DFT results

Co4CuGa5 (P4/mmm) | HSE06 | calculated band gap: 0.00 eV
In7P5As2 (I-4m2), lead-on-indium substitution (site 2 of 4), 1-in-14 replacement | r2SCAN+rVV10 (remark: doubtful) | substitutional energy: 1.49 eV
Mg3Ir2PtIn3 (P-62m) | GGA-PBEsol | density of states N(E) averaged over approximately EF ± 0.2 eV: 0.442 states/eV per atom | Voigt–Reuss–Hill shear modulus: 46.62 GPa | E_VRH: 123.6 GPa | single-crystal elastic constant C11: 200.6 GPa | single-crystal elastic constant C12: 99.23 GPa | single-crystal elastic constant C13: 86.41 GPa
Rb2AgNbS4 (010) surface (Fddd), slab thickness = 10.1 Å | PET-MAD-S 1.6 (machine-learned potential) | surface energy γ: 0.27 J m⁻²
AgHg2BS4 (Pmn21), selenium-on-sulfur substitution (site 3 of 3), 1-in-16 replacement | B3PW91 | calculated largest spacing between adjacent energy levels near the Fermi level: 1.889 eV | calculated HOMO-LUMO energy gap ΔEHL: 1.889 eV
La2PtSn2 (010) surface (C2/m), slab thickness = 9.3 Å | r²SCAN | surface energy γ: 1.17 J m⁻²
BaTaO3 (Pm-3m) | LDA | V/N: 13.2 Å³/atom
Pt5Ag (P4/mmm), (110) surface, 7.8 Å film | r²SCAN (remark: doubtful) | density of states N(E) averaged over approximately EF ± 0.2 eV: 1.345 states/eV per atom
NbAu2Zn3 (P4/mmm) | r²SCAN | density of states N(E) averaged over approximately EF ± 0.4 eV: 0.383 states/eV per atom
Ag3Te (P63/mmc), (10-10) surface, 10.7 Å film | r²SCAN | electron affinity (EA): 4.47 eV
TiMo3S7Te (P3m1), neutral molybdenum on the sulfur site (site 6 of 7), 36-atom simulation cell | LDA (remark: doubtful: the smearing may have much effect on the result) | spin polarisation near the Fermi level: 14.71 % | net spin magnetic moment per cell: 1.816 μ_B | maximum local spin moment: 1.685 μ_B
rutile MoO2 (101) surface, slab thickness = 7.8 Å | r²SCAN (remark: doubtful) | net magnetization: 0.20 μB per atom